{"formula": "Mo6DySe8", "sg": "R-3", "xc": "r2SCAN", "G [GPa]": 39.5, "modulus of elasticity in tension [GPa]": 102, "Poisson ratio (ν)": 0.29, "D_calc [g/cm3]": 7.38, "bulk modulus of elasticity [GPa]": 77.0, "A^U": 1.0}
{"formula": "Zr3Ru4Zn", "sg": "R-3m", "xc": "r2SCAN", "G [GPa]": 81.1, "modulus of elasticity in tension [GPa]": 213, "Poisson ratio (ν)": 0.32, "D_calc [g/cm3]": 9.48, "bulk modulus of elasticity [GPa]": 193, "A^U": 0.03}